Calculated properties

Within DFT (PBEsol), Zr2N2O (I4/mmm, No. 139) (+2% biaxial strain in the (100) plane) is found to have a static dielectric constant κ of 15.3.